Simulation summary

compound & case & theory & remark & lower-bound log₁₀ uptake-rate ratio, Si3N4/SiO2, at 150 °C & lower-bound log₁₀ uptake-rate ratio, Si3N4/SiO2, at 250 °C & lower-bound log₁₀ uptake-rate ratio, Si3N4/SiO2, at 350 °C & upper limit of lg(R_Si3N4/R_SiO2) at T = 150 °C & upper limit of lg(R_Si3N4/R_SiO2) at T = 250 °C & upper limit of lg(R_Si3N4/R_SiO2) at T = 350 °C \\
\hline
amorphous Si3N4 (4.3 NH2 and 4.3 NH per nm²) relative to amorphous SiO2 (4.1 OH per nm²) & initial uptake of tricarbonyl(trimethylenemethane)ruthenium after the inhibitor trimethoxy(propyl)silane (100 Pa; a layer with a one-molecule gap in each cell wherever it stays), precursor partial pressure 10 Pa & transition-state theory on optB88-vdW//r²SCAN+rVV10 (no better than guessing on published processes) & r2SCAN+rVV10 missed its lab check on sticking probabilities; first steps on ideal surfaces, not a film's selectivity; one patch of a glass that a learned potential made; the limits are for a further step that takes 1 s or no time; the reference surface relaxed to a lower form; the slab has a lower form; this approach missed its lab check on selectivity & -7.1 & -2.3 & -1.7 & -2.3 & 7.1 & 6.2 \\